DFT results

MACE-MPA-0 (machine-learned potential) gives CSi2N4 (P21/m, #11) (-1% strain applied along the [010] axis) a lowest optical phonon at the zone centre (negative if imaginary) of -215.1 cm⁻¹.